Pt4Ag (No. 12) was studied in DFT (PBEsol), where its Debye temperature ΘD from the average sound velocity equals 251.1 K.

TiV2MoSi2 (No. 6) was studied in DFT (PBEsol), where its Debye temperature ΘD from the average sound velocity equals 424.7 K.

Mg2Ag2BiSb (No. 74) was studied in MACE-MPA-0 (machine-learned potential), where its Debye temperature ΘD from the average sound velocity equals 153.7 K.

SrZnBiH (P3m1) was studied in DFT (PBEsol), where its Debye temperature ΘD from the average sound velocity equals 243.1 K.

Within DFT (PBEsol), MoMn2Ga (Fm-3m) is found to have a Debye temperature ΘD from the average sound velocity of 483.3 K.

Within DFT (PBEsol), K4Cd2PbSn (No. 38) is found to have a Debye temperature ΘD from the average sound velocity of 146.2 K.

BaAgBiS3 (No. 11) was studied in DFT (PBEsol), where its Debye temperature ΘD from the average sound velocity equals 229.5 K.

Within DFT (r2SCAN), KNaSrCaBr6 (No. 146) is found to have a Debye temperature ΘD from the average sound velocity of 159.2 K.

Al2YBiO6 (No. 8) was studied in SevenNet-0 (machine-learned potential), where its Debye temperature ΘD from the average sound velocity equals 368.9 K.

Within PET-OMat-S (machine-learned potential), Pd4NiPt4 (No. 139) is found to have a Debye temperature ΘD from the average sound velocity of 251.1 K.

ZrSe2 (No. 12) was studied in DFT (PBEsol), where its Debye temperature ΘD from the average sound velocity equals 314.4 K.

Co4W2SiGe3 (No. 38) was studied in DFT (r2SCAN), where its Debye temperature ΘD from the average sound velocity equals 315.9 K.

Within DFT (r2SCAN), Mn3Al3SiGe2 (No. 42) is found to have a Debye temperature ΘD from the average sound velocity of 663.0 K.

Within DFT (r2SCAN), GaAl3As2P2 (No. 6) is found to have a Debye temperature ΘD from the average sound velocity of 448.0 K.

Within PET-OMat-S (machine-learned potential), Fe3Ni2Cu (No. 5) is found to have a Debye temperature ΘD from the average sound velocity of 394.1 K.

Fe5CoPd4 (Pmmm) was studied in PET-OMat-S (machine-learned potential), where its Debye temperature ΘD from the average sound velocity equals 310.5 K.

Within DFT (r2SCAN), RuFeRhGa (No. 216) is found to have a Debye temperature ΘD from the average sound velocity of 462.2 K.

Within DFT (r2SCAN), Sr4Ag3AuBi4 (No. 215) is found to have a Debye temperature ΘD from the average sound velocity of 166.2 K.

Fe3CoB4 (No. 8) was studied in PET-OMat-S (machine-learned potential), where its Debye temperature ΘD from the average sound velocity equals 711.4 K.

Within SevenNet-l3i5 (machine-learned potential), Li2NiCu9 (P-3m1) is found to have a Debye temperature ΘD from the average sound velocity of 340.4 K.

Within DFT (PBEsol), Hf2PtGa2 (No. 12) is found to have a Debye temperature ΘD from the average sound velocity of 273.7 K.

Mg2Cd4S5Te (No. 8) was studied in PET-OMAD-S (machine-learned potential), where its Debye temperature ΘD from the average sound velocity equals 221.1 K.

Within MACE-MPA-0 (machine-learned potential), Ca2LaYGa4Ge4 (No. 12) is found to have a Debye temperature ΘD from the average sound velocity of 306.5 K.

Li4BaBi2 (No. 166) was studied in DFT (PBEsol), where its Debye temperature ΘD from the average sound velocity equals 222.6 K.